Computed values

| Crystal | Symmetry | System | Theory | Remark | Result | measured |
|---|---|---|---|---|---|---|
| LiH3N3C3Se3Cl | R3m | - | DFT-PBEsol | - | density 2.386 g/cm³; mean distance to the nearest neighbour 1.431 Å; lattice constant a 8.926 Å; lattice constant c 10.90 Å; mean distance from the Se site to its first shell of neighbours 1.800 Å | - |
| SrAl2SnO6 | P-3m1 | - | HSE06+D3 | - | density 4.991 g/cm³; mean distance to the nearest neighbour 1.913 Å; lattice constant a 3.459 Å; lattice constant c 11.44 Å; mean distance from the Sr site to its 6 nearest neighbours 2.439 Å | - |
| MoMnIr6 | P-6m2 | - | DFT-r2SCAN | not the ground state | density 19.09 g/cm³; mean distance to the nearest neighbour 2.695 Å; lattice constant a 5.476 Å; lattice constant c 4.370 Å; mean distance from the Ir site to its 12 nearest neighbours 2.717 Å | - |
| SnAu2H8 | P-1 | - | r2SCAN+D3(BJ) | - | density 7.065 g/cm³; mean distance to the nearest neighbour 1.734 Å; lattice constant a 4.585 Å; lattice constant b 4.970 Å; lattice constant c 6.104 Å; mean distance from the H site to its first shell of neighbours 1.829 Å | - |
| CuSn2Te3 | Immm | - | DFT-r2SCAN | - | density 6.831 g/cm³; mean distance to the nearest neighbour 2.937 Å; lattice constant a 4.234 Å; lattice constant b 6.169 Å; lattice constant c 12.73 Å; mean distance from the Cu site to its 6 nearest neighbours 2.904 Å | - |
| Sr4MgO5 | I4/m | - | DFT-PBEsol | - | density 4.870 g/cm³; mean distance to the nearest neighbour 2.356 Å; lattice constant a 7.843 Å; lattice constant c 5.042 Å; mean distance from the Mg site to its 6 nearest neighbours 2.350 Å | - |
| AgIn | P4mm | Cmm2 starting geometry | DFT-r2SCAN | - | density 8.856 g/cm³; mean distance to the nearest neighbour 2.973 Å; lattice constant a 3.154 Å; lattice constant c 12.59 Å; shortest distance from Ag to another atom 2.886 Å | - |
| Ga3Al5N7As | P3m1 | - | DFT-r2SCAN | - | density 4.282 g/cm³; mean distance to the nearest neighbour 1.940 Å; lattice constant a 3.103 Å; lattice constant c 24.04 Å; mean distance from the As site to its 4 nearest neighbours 2.960 Å | - |
| Co4Ta2Si3Ge | Amm2 | - | DFT-r2SCAN | - | density 9.845 g/cm³; mean distance to the nearest neighbour 2.313 Å; lattice constant a 5.108 Å; lattice constant b 5.107 Å; lattice constant c 9.756 Å; mean distance from the Ta site to its 16 nearest neighbours 2.920 Å | - |
| YPt2Ge2 | P4/nmm | - | DFT-PBEsol | - | density 11.44 g/cm³; mean distance to the nearest neighbour 2.602 Å; lattice constant a 4.219 Å; lattice constant c 10.19 Å; mean distance from the Y site to its 16 nearest neighbours 3.261 Å | - |
| MgMn2Hg2Te5 | Cm | - | DFT-r2SCAN | - | density 5.787 g/cm³; mean distance to the nearest neighbour 2.767 Å; lattice constant a 15.08 Å; lattice constant b 4.594 Å; lattice constant c 11.17 Å; β of the conventional cell 119.5 ° | - |
| BaCaMg4P4 | Cmme | - | DFT-r2SCAN | - | density 2.896 g/cm³; mean distance to the nearest neighbour 2.701 Å; lattice constant a 5.895 Å; lattice constant b 13.17 Å; lattice constant c 11.78 Å; mean distance from the P site to its 4 nearest neighbours 2.567 Å | - |
| InSbSeTe2 | R-3m | R-3m-type order, 0% pairs of dissimilar atoms | r2SCAN+D3(BJ) | - | density 6.332 g/cm³; mean distance to the nearest neighbour 2.930 Å; lattice constant a 4.172 Å; lattice constant c 59.57 Å | - |
| B1 ZnTe | - | - | DFT-r2SCAN | - | density 6.821 g/cm³; mean distance to the nearest neighbour 2.864 Å; lattice constant a 5.728 Å; mean distance from the Zn site to its 6 nearest neighbours 2.864 Å | ZnTe (zincblende, F-43m): density 5.64 g/cm³ |
| UPO | P4/nmm | - | DFT-PBEsol | - | density 11.14 g/cm³; mean distance to the nearest neighbour 2.334 Å; lattice constant a 3.391 Å; lattice constant c 7.386 Å; mean distance from the O site to its 5 nearest neighbours 2.423 Å | - |
| Sc2O3 | P6_3/mmc | - | DFT-PBEsol | - | density 3.793 g/cm³; mean distance to the nearest neighbour 2.052 Å; lattice constant a 3.395 Å; lattice constant c 12.10 Å; mean distance from the Sc site to its first shell of neighbours 2.099 Å | Sc2O3 (Ia-3): density 3.86 g/cm³ (calculated theoretical (pore-free) density) |